crystal; space group; system; theory; remark; result
Sb2Te3; -; recoiling Te atom, tetradymite structure, bonded to 3 Sb, 140-atom cell at 0 K, at r2SCAN+rVV10's lattice, kicked about 3° off the line of one of its bonds, away from that neighbour, 86° from pointing at a bonded neighbour, 122° from the c axis, on a line that passes 1.2 Å from the Te atom 3.7 Å ahead, one trajectory after a recoil of 11.9 eV; RPBE on r2SCAN geometries; not checked against measurements; energy stored in the relaxed damage 3.20 eV
indium monophosphide; F-43m; P PKA, bonded to 4 In, 144-atom cell at 0 K, kicked along [-0.08 -1 -0.75], 33° from pointing at a bonded neighbour, on a line that passes 0.7 Å from the P atom 4.1 Å ahead; r2SCAN molecular dynamics; not checked against measurements; "energy stored in the relaxed damage (after a recoil of 15.7 eV) 3.79 eV; energy stored in the relaxed damage (after a recoil of 17.2 eV) 5.82 eV"